DFT results

[the study of doping limits (r2SCAN, against HSE06's band edges)] calcium magnesium nitride (No. 164): n-type doping limit below the conduction band minimum = 0.33 eV, p-type pinning energy relative to the VBM = 0.20 eV, higher of the two doping limits, each measured into the gap from its band edge = 0.33 eV